| crystal | system | functional | remark | result |
|---|---|---|---|---|
| hydroxylated α-Al2O3 (0001) facet with bridge-bonded OH at a surface concentration of 15.3/nm² | C atom (in C10H24N3W; bonded to 3 H and C; one of 6 alike) of the adsorbed product of the step O-H* + W(NtBu)2(NMe2)2 → O-W(NtBu)2(NMe2)* + HNMe2, surface coverage 0.73 nm⁻² | r2SCAN ΔSCF on r2SCAN+rVV10 geometries | not checked against measurements; the product may have lower forms | core-level C 1s binding-energy shift (relative to C bonded to 3 H and C in gaseous W(NtBu)2(NMe2)2) -1.29 eV; initial-state part of the C 1s shift (relative to C bonded to 3 H and C in gaseous W(NtBu)2(NMe2)2) -0.57 eV; final-state (screening) part of the C 1s shift (relative to C bonded to 3 H and C in gaseous W(NtBu)2(NMe2)2) -0.72 eV |
| single N atom on free-standing h-BN (monolayer), divacancy | - | r2SCAN+rVV10 | r2SCAN+rVV10 missed the one such barrier measured; bonds of the sheet break open; the top is no saddle, but the path's highest minimum; changing places with one of the sheet's atoms may be far easier | transition-state energy for permeation relative to the free atom -6.80 eV; energy of the penetration transition state referenced to ½ N2 -2.03 eV; energy at the highest point of the path through the sheet, relative to an adatom on the pristine sheet -6.62 eV |